| Crystal | Case | Functional | Remark | Result |
|---|---|---|---|---|
| oxygen vacancy near the a-SiO₂/a-InGaZnO₄ interface (model 2) | site with 1 Si and 2 Zn neighbors in amorphous SiO₂, 0.5 Å away from interface 2 | TASK | one site in one model; includes a wider rearrangement of the stack; not converged with the cell's size; the same calculation in HSE06 missed its lab check | transition level above valence band of amorphous InGaZnO4 (+2/0) 1.59 eV |
| an O vacancy near the interface of amorphous Al2O3 on amorphous InGaZnO4 | 3.9 Å into the amorphous InGaZnO4 from interface 2, at a site bonded to 3 Ga + 1 Zn | DFT (r2SCAN) | one site in one model; one charge is only metastable; not converged with the cell's size; an unsure charge correction; a lower structure may be missing; the same calculation in HSE06 missed its lab check | transition level above valence band of amorphous InGaZnO4 (+2/+1) 2.89 eV |
| V_O near the a-HfO₂/a-InGaZnO₄ interface | 5.1 Å deep in the a-InGaZnO₄ layer measured from interface 1, bonded to 2 Ga, 1 In and 1 Zn | hybrid DFT (HSE06) | one site in one model; one charge is only metastable; the glass itself may hold the carrier; the defect moves or rebonds away from this site; not converged with the cell's size; a lower structure may be missing; this method missed its lab check | transition level above valence band of amorphous InGaZnO4 (+2/0) 3.35 eV; transition level below conduction band of amorphous InGaZnO4 (+2/0) -0.72 eV; transition level above valence band of amorphous HfO2 (+2/0) 3.11 eV; transition level below conduction band of amorphous HfO2 (+2/0) 2.45 eV |